Simulation summary

Ta3NbAu6 in Amm2 was studied in r²SCAN+SOC (remark: doubtful: it includes the strain energy of another functional's geometry), where its ΔE_mix vs. I4/mmm Nb2Au3 and I4/mmm Ta2Au3 equals -1.141 meV per atom.

the zinc rhodium fluoride ZnRhF6 in R-3 was studied in r²SCAN, where its frequency of the lowest Γ-point optical mode (negative values denote imaginary frequencies) equals 137.0 cm⁻¹.

K3H2Cl in P-3m1 was studied in PBEsol+D3(BJ)-ATM, where its incompressibility equals 17 GPa.

Pd2Ag2Al in I4/mmm was studied in r²SCAN+SOC, where its V/N equals 15.5 Å³/atom.

Within MACE-MPA-0 (machine-learned potential), ScTa2Ga4 in I4/mmm is found to have an E_f of -0.35 eV atom⁻¹.

Within GGA-PBEsol, ordered ZrTa1.5Nb1.5O6 in P1 is found to have an incompressibility of 145 GPa.

ordered Ba0.25Sr0.75O in Pm-3m ((001) in-plane biaxial strain of +2%) was studied in LDA+SOC, where its V/N equals 17.8 Å³/atom.

the rubidium zirconium fluoride Rb2ZrF6 in Fm-3m was studied in PET-MAD-S 1.6 (machine-learned potential), where its E_f equals -3.66 eV atom⁻¹.

BaSbAs in Amm2 (under 1.5 GPa pressure) was studied in r²SCAN, where its maximum first-shell bond length around antimony equals 3.647 Å and its relative volume variation equals -3.515 %.

RbKLaYO4 in P2/m was studied in HSE, where its V/N equals 17.8 Å³/atom.

Rb2NaCaF6 in Fm-3m (at 6 GPa) was studied in HSE (remark: without LO-TO splitting), where its ω_max(Γ) equals 470 cm⁻¹.

Within optB88-vdW, intermetallic BaCu in Cmcm is found to have a V/N of 31.9 Å³/atom.

cubic AlP (ε_biax = +1% in the (110) plane, all other strains zero) was studied in GGA-PBEsol, where its strain energy equals 2.588 meV per atom and its mean in-plane normal stress in the tension-positive convention equals 2.010 GPa.

ordered Cd0.5Hg0.5S in R3m (under 3 GPa pressure) was studied in GGA-PBEsol, where its frequency of the lowest Γ-point optical mode (negative values denote imaginary frequencies) equals 18.39 cm⁻¹.

Cs2AgTlCl4F2 in I4/mmm was studied in AM05 (remark: doubtful: it includes the strain energy of another functional's geometry), where its E_f equals -1.44 eV atom⁻¹.

LaGaOTe2 in Pca21 (keeping the LaGaOSe2 lattice) was studied in HSE, where its calculated minimum direct band gap equals 0.586 eV.